formula	space group	case	method	remark	result
CaBaAs$_{2}$	P-6m2, No. 187	[1-100] axis strained uniaxially by +2%	HSE	without LO-TO splitting	maximum zone-center phonon frequency (no LO-TO splitting) 229 cm^-1
Hg$_{6}$S$_{5}$Te	P3m1, No. 156	-	r²SCAN	without LO-TO splitting	maximum zone-center phonon frequency (no LO-TO splitting) 277 cm^-1
Au$_{2}$SiBi$_{2}$	P2$_{1}$/m, No. 11	-	GGA-PBEsol	-	mean bond length at the Si site for 3-fold coordination 2.442 Å
PtNi2Si4	R-3m	at 9 GPa	HSE	-	calculated band gap 0.00 eV
ZnMg$_{3}$O$_{2}$S$_{2}$	C2, No. 5	-	r²SCAN	-	lowest zone-center optical phonon frequency (negative if imaginary) 127.6 cm^-1; average ε$_{∞}$ 3.963; orientationally averaged refractive index in the long-wavelength limit 1.991
hexagonal tantalum disilicide	-	-	HSE	-	N(E) within ~0.2 eV of E$_{F}$ 0.279 states/eV per atom
PtSnS$_{4}$	P-3m1, No. 164	-	HSE06+D3(BJ)	-	calculated band gap 1.63 eV
SnIn$_{2}$GeAs$_{2}$	P1, No. 1	-	HSE12	-	calculated band gap 0.00 eV